compound	case	functional	remark	doping energy with bixbyite Y₂O₃ and H₂O as reservoirs and monoclinic HfO₂ as product phase [eV per Y]	vacuum-level offset relative to its undoped value (high-E_vac face minus low-E_vac face, labelled prior to doping) [eV]
unsupported (001) nanosheet comprising 6 cationic layers of m-Hf₀.₅Zr₀.₅O₂ (P21/c)	Hf and Zr in alternate planes, 2×1 cell, bare, doped with 1 Y for Hf and 1 interstitial H per 53 Å² cell, dopants in the outermost cation layer at the face with the lower vacuum level before doping	r2SCAN on r2SCAN+rVV10 geometries	not checked against measurements	-1.591	0.72